DFT results

[PBEsol] ZnRbI3 (space group C2/m), (001)-oriented surface, 5.8 Å film: theoretical energy band gap = 3.56 eV
[HSE06] AgCu7 (space group P4/mmm), (110) surface, 3.7 Å film: theoretical energy band gap = 0.00 eV
[vdW-DF] ordered Ga0.25In0.75Sb0.25P0.5As0.25 (space group Cm): theoretical energy band gap = 0.00 eV
[HSE06] ordered GeSe0.5Te0.5 (space group Pmc21): theoretical energy band gap = 1.03 eV
[HSE06] Pb2GeO4 (space group Pmc21): theoretical energy band gap = 1.08 eV
[HSE06] CaPtGe (space group Imm2), (100) surface, 10.8 Å film: theoretical energy band gap = 0.00 eV
[mTASK] SnZr2 (space group Pnma), (100)-oriented surface, 8.9 Å film: theoretical energy band gap = 0.00 eV
[HSE06] Ga5Co2Ba (space group Immm), (100)-oriented surface, 6.1 Å film: theoretical energy band gap = 0.00 eV
[PBEsol+DMFT] Ni2LaGeN (space group Cmcm), (100)-oriented surface, 5.5 Å film: theoretical energy band gap = 0.00 eV
[HSE03] AuAgK2S2 (space group C2/m), (010)-oriented surface, 9.5 Å film: theoretical energy band gap = 2.75 eV
[HSE06] ZnHf2Si (space group P21/m), (100)-oriented surface, 9.9 Å film: theoretical energy band gap = 0.00 eV
[HSE06] ZnIrMg (space group I4mm), (110)-oriented surface, 13.3 Å film: theoretical energy band gap = 0.00 eV
[HSE06] Bi2NiO6 (space group P42/mnm): theoretical energy band gap = 0.00 eV
[HISS] MnCoGe (space group P63/mmc), (10-10) surface, 7.0 Å film: theoretical energy band gap = 0.00 eV
[vdW-DF3-opt1] SnPd6Mg5 (space group P2/m), (001)-oriented surface, 19.9 Å film: theoretical energy band gap = 0.00 eV
[LDA] MoNi2 (space group I4/mmm), (001) surface, 10.7 Å film: theoretical energy band gap = 0.00 eV